First-principles data

When NaLi<sub>2</sub>As (Fm-3m) is calculated with DFT (PBEsol), the share of the other modes' expansion at 300 K that stiffening modes cancel, by PBEsol is 0.0 %.